HSE06 on r2SCAN geometries predicts that Ia-3 In2O3 with 9.5×10²⁰ P atoms/cm³ occupying 3.12% of the In positions (periodic array of neutral dopants, site beside 6 O, at the undoped r2SCAN lattice, site symmetry 2, no spin-orbit coupling) (remark: not checked against measurements) has a shift on doping of the fourth-lowest level into which the valence band edge splits of -0.005 eV and a spectral weight of the fourth-lowest level into which the valence band edge splits of 10 %.